Calculations on ordered Cd-for-Cu substitution (1 per 16 Cu sites) in Cu in #225 (neutral Cu15Cd cell of symmetry Im-3m) with r2SCAN meta-GGA (remark: good to about 1 Å³) yield a (V_alloy − V_host) per Cd atom of 8.6 Å3.